Calculated properties

We ran r²SCAN on F substituting for O (next to 2 Cd, 2 Mg and 2 Zn) in MgCdZn2O4 [Cmmm] (1 in 16) and found that its energy of substitution is 0.09 eV.
We ran r2SCAN+SOC on the Pt$_\text{Cu}$ defect in Au$_{2}$CuIn$_{2}$Sn [No. 115] (1-in-4 replacement) (remark: doubtful: it includes the strain energy of another functional's geometry) and found that its energy of substitution is -0.24 eV.
We ran mBEEF on Sn substituting for As in Sr2Ni2As2N [C2/m] (1 in 8) (remark: doubtful: it includes the strain energy of another functional's geometry) and found that its energy of substitution is 0.78 eV.
We ran MACE-MPA-0 (machine-learned potential) on the Mo$_\text{Mn}$ defect in MnFe$_{2}$Si [No. 225] (1-in-8 replacement) and found that its energy of substitution is 0.73 eV.
When the Zr$_\text{In}$ defect in B1 InP (1-in-16 replacement) is calculated with GGA-PBEsol, the energy of substitution is -2.10 eV.
We ran PBEsol+D3 on the Se$_\text{S}$ defect (next to 1 Cd and 3 Hg) in MgCdHg$_{6}$S$_{8}$ [No. 111] (1-in-16 replacement) (remark: doubtful: it includes the strain energy of another functional's geometry) and found that its energy of substitution is 0.54 eV.
We ran r²SCAN on the Si$_\text{As}$ defect (site 3 of 5) in In$_{4}$Ga$_{2}$PAs$_{5}$ [No. 25] (1-in-10 replacement) and found that its energy of substitution is 1.70 eV.
When the Fe$_\text{Ge}$ defect in Sr$_{3}$Ga$_{3}$Ge$_{2}$TaO$_{14}$ [No. 150] (1-in-4 replacement) is calculated with HSE, the energy of substitution is 2.34 eV.
When the Pt$_\text{Pd}$ defect in Hf$_{2}$PdSb$_{3}$ [No. 115] (1-in-4 replacement) is calculated with PET-OMat-S (machine-learned potential), the energy of substitution is -0.28 eV.
We ran r2SCAN+rVV10 on the Ni$_\text{Cu}$ defect in Y$_{2}$CuAl$_{3}$ [No. 156] (1-in-4 replacement) and found that its energy of substitution is 0.02 eV.
We ran vdW-DF on the Cs$_\text{Rb}$ defect (site 2 of 2) in Rb$_{2}$Po$_{3}$ [No. 9] (1-in-12 replacement) (remark: doubtful: it includes the strain energy of another functional's geometry) and found that its energy of substitution is -0.22 eV.
We ran PET-OMat-S (machine-learned potential) on the Ru$_\text{Nb}$ defect (7-fold site) in Nb$_{5}$Se$_{4}$ [No. 87] (1-in-15 replacement) and found that its energy of substitution is 1.47 eV.
We ran MACE-MPA-0 (machine-learned potential) on the Au$_\text{Pt}$ defect in CaLaPt$_{4}$ [No. 216] (1-in-16 replacement) and found that its energy of substitution is 0.63 eV.
When the Zr$_\text{Ca}$ defect (4-fold site) in Ca$_{5}$Pd$_{2}$ [No. 2] (1-in-20 replacement) is calculated with r2SCAN+rVV10+SOC (remark: doubtful: it includes the strain energy of another functional's geometry), the energy of substitution is 0.82 eV.
We ran rVV10 on the Fe$_\text{Mn}$ defect in MnTe$_{2}$ [No. 164] (1-in-9 replacement) and found that its energy of substitution is 0.61 eV.
When the As$_\text{Se}$ defect (site 6 of 6) in Hf$_{4}$SSe$_{6}$Te [No. 156] (1-in-24 replacement) is calculated with SevenNet-l3i5 (machine-learned potential) (remark: doubtful: it includes the strain energy of another functional's geometry), the energy of substitution is 1.81 eV.
When the Li$_\text{Zn}$ defect in KZnSb [No. 187] (1-in-8 replacement) is calculated with MACE-MPA-0 (machine-learned potential), the energy of substitution is -0.21 eV.
We ran r²SCAN on Se substituting for S (4-fold site) in Pd3S8 [R-3] (1 in 24) and found that its energy of substitution is 0.20 eV.
We ran GGA-PBEsol on Hg substituting for Al (site 3 of 8) in Ti2TaMoAl8 [Pmm2] (1 in 16) and found that its energy of substitution is 1.08 eV.
When the S$_\text{Te}$ defect in PdTeI [No. 131] (1-in-8 replacement) is calculated with GGA-PBEsol, the energy of substitution is 0.28 eV.
When Pd substituting for Si (site 1 of 2) in SiO2 [C2/m] (1 in 12) is calculated with r²SCAN, the energy of substitution is 11.71 eV.
We ran optPBE-vdW on the Pt$_\text{Pd}$ defect in L21 ScPd$_{2}$In (1-in-16 replacement) and found that its energy of substitution is -0.33 eV.
When Ga substituting for Zn in CsRb3Zn2Sn2 [Pm] (1 in 8) is calculated with r²SCAN, the energy of substitution is 0.21 eV.
We ran HSE on the Fe$_\text{Rh}$ defect (10-fold site) in YRh$_{4}$Ga$_{6}$ [No. 187] (1-in-12 replacement) (remark: doubtful: a missing or small moment may come from starting with too little spin, or none) and found that its energy of substitution is 3.47 eV.